First-principles data

Within r2SCAN, SrAg₄In₈ in I4/mmm, tetragonal is found to have a magnetic moment of 0.00 μ_B/atom.

Within r²SCAN+rVV10, from the Fermi surface, Li₂MgBi in Fm3̄m, cubic is found to have an average plasma frequency ω_p of 6.02 eV.